First-principles data

According to PBEsol, CoCr2Se4 in No. 12 ((001) plane strained biaxially by +3%) has a longest Se bond length in the first coordination shell of 2.576 Å and a perpendicular strain ε⊥ along the (001) normal of -2.305 %.
At the r2SCAN+rVV10 level, Pb3CdSe4 in Amm2 (at 2 GPa) shows a longest Se bond length in the first coordination shell of 3.122 Å and a (V − V0)/V0 of -4.707 %.